We ran DFT-PBE on the V_{Ta}⁰ defect in Ta3ZrC4 (Pm-3m) (32-atom supercell, elemental reference states) (remark: doubtful: it includes the strain energy of another functional's geometry) and found that its E_f is 4.50 eV.